Computed values

Task: estimate the rev-vdW-DF2 result for S in place of one Si atom in the top plane of the Si-terminated C49-TiSi2(021) surface (axes a < c < b) (remark: this method missed its lab check on pure metals; the real surface would probably be partly covered by its own adatoms).
Answer: substitutional formation energy E_f (μ_S from gaseous H2S minus H2, μ_Si from bulk solid Si) -1.71 eV and energy change on moving the impurity to this site from an equivalent site 5.4 Å below the surface -1.88 eV

Q: What does r2SCAN+rVV10 give for the etch step (*Ge)GeBr3 + Cl2(g) → *GeCl + GeBr3Cl(g) (Cl2 breaking the last Ge-Ge back bond; once the site has reacted with 2 Br2) on (100) germanium with a 2×1 dimer reconstruction and every dimer atom singly Br-terminated (cell area 1.28 nm²) (remark: not checked against measurements; includes the strain of a crowded layer; may include the relief of strain in an etched pit)?
A: The E_rxn (non-interacting products minus non-interacting reactants) is -3.69 eV.

Q: What does HISS give for germanium on the silicon site complexed with an oxygen vacancy (GeSi–VO) in low quartz (SiO2) (M_tot = 1 μ_B at q = +1, M_tot = 0 μ_B at q = 0, metastable state at q = 0) (remark: one charge is never the lowest (negative U); such values missed their lab check)?
A: The emission bandwidth at 0 K for electron capture by a center of charge +1 is 0.68 eV and the full width at half maximum of the emission band at 0 K for hole capture at charge 0 is 0.64 eV.

Task: estimate the r2SCAN on HSE06 geometries result for Zn on B's site in BN (space group F-43m) (charge 0, spin 1/2, about C3v symmetry, nucleus: B with 4 N at 1.50 to 1.58 Å, 3.19 Å from the atom with the most spin, mean of 6 alike) (remark: the sign means little, as η is near 1).
Answer: CQ(¹¹B) -0.48 MHz

Q: What does DD-PBE0 on HSE06 geometries give for fluorine on the oxygen site complexed with magnesium on the aluminum site (FO–MgAl) in α-Al2O3 (charge -1, spin 1/2, about C1 symmetry, nucleus: Al with 5 O at 1.83 to 2.04 Å, with the most spin) (remark: this charge is never the stable one; the isotropic part lacks core polarization)?
A: The ²⁷Al Fermi contact coupling A_iso is 816 MHz and the ²⁷Al anisotropic hyperfine constant b (A∥ = a + 2b) is 29.1 MHz.

Task: estimate the r²SCAN result for an O atom (bonded to 1 In and 2 Ga; 3.23 Å from the defect) at an O vacancy holding two H (charge +2; as one H on metal and a hydroxyl; the missing O was bonded to 2 In and 2 Ga; nearest metals Ga at 1.8 Å, Ga at 1.9 Å, In at 2.7 Å, In at 3.2 Å and Ga at 3.5 Å) in amorphous In-Ga mixed oxide with a molar In-to-Ga ratio of 2:1 (remark: not checked against measurements; a learned potential made the glass; includes a lasting rearrangement of the glass; without the cell's charged background, about 0.2 eV higher per unit of positive charge; with the core hole its sign may differ).
Answer: O 1s BE shift (initial state only) vs. mean O BE of the defect-free film 0.31 eV and initial-state oxygen 1s core-electron binding energy minus that of the same atom without the defect 0.44 eV

Q: What does RPBE give for interphase-boundary diffusion of H along coincidence-matched Ir(111)/β-Si3N4(0001) (25:3 supercell match, relative rotation 30°, with the strain (3.2% and 3.2%) applied to Si3N4) (remark: the same calculation in r2SCAN missed its lab check; an idealized interface)?
A: The energy of H in the substitutional position above its ground-state configuration there is 1.06 eV.

Q: What does HSE06 on r2SCAN geometries give for an O atom (bonded to 2 In and 2 Zn; 3.36 Å from the defect) at an O vacancy (charge 0; the missing O was bonded to 2 In and 2 Zn; nearest metals In at 1.5 Å, Zn at 1.8 Å, Zn at 2.2 Å, Ga at 3.0 Å and In at 3.1 Å) in amorphous InGaZnO_x (In/Ga/Zn molar ratio 1/1/4) (remark: such values missed their lab check; a learned potential made the glass)?
A: The ¹⁷O quadrupolar coupling constant C_Q is 1.45 MHz.

Q: What does PBEsol with a finer k-mesh on r2SCAN+rVV10 geometries give for (0001)-oriented wurtzite Al0.67Sc0.33N between shorted (111)-oriented platinum electrodes (8 cation planes thick, ordered alloy with zigzag chains of the rarer cation, fcc Pt strained to fit the film, abrupt single-domain model, with W in place of the metal of the electrode's first plane at its top interface) (remark: not checked against measurements; an electrode reconstructed)?
A: The areal energy difference ΔE/A (polarised up minus polarised down) is 2.22 J/m².

Q: What does LDA give for antipolar orthorhombic (Pbca) Hf0.5Zr0.5O2 with Al on 6.25% of the cation sites, Ti on 3.12% of the cation sites and compensating vacancies on 1.56% of the O sites (stress-free, one quasi-random Zr15Hf14Al2TiO63 cell) (remark: not checked against measurements)?
A: The energy difference from the polar Pca2_1 phase, E − E(Pca2_1) is -5.1 meV per formula unit.

Task: estimate the GGA-PBEsol result for the band of the twist of CH2 bonded to C and Ir (mixed with the rock of CH3 bonded to C; one mode per cell) at the reacting site after the step ZnEt* → Zn* + Et* (earlier: ZnEt2 dissociates at its bond to Et) on bare Ir(111) (1.0 nm² cell) (remark: not checked against measurements; the product may have lower forms).
Answer: infrared intensity per cell for polarization perpendicular to the surface 0.0 km/mol

Task: estimate the RPBE//r2SCAN+rVV10 result for the etch step (*NH)(*O)SiF2 + HF(g) + NH3(g) → (*NH)SiF3 + *OH + NH3(g) (HF breaking the Si-O back bond, with NH3 as the proton's relay; once the site has reacted with 1 HF) on amorphous Si2N2O with 1.7 NH2, 3.4 OH and 3.4 NH per nm² (at the Si that starts bonded to F at 1.58, F at 1.60, O at 1.62 and N at 1.68 Å, whose 1.62 Å bond breaks, 1.18 nm² cell) (remark: r2SCAN+rVV10 missed its lab check on barriers; a higher saddle may lie on the way; its edge-sharing tetrahedra may be unusually reactive; one patch of a glass that a learned potential made; one site of one small amorphous model; the surface is metastable, as it has a lower form).
Answer: ETS (relative to separated reactants) 1.25 eV and activation energy of the reverse reaction starting from the adsorbed products 1.14 eV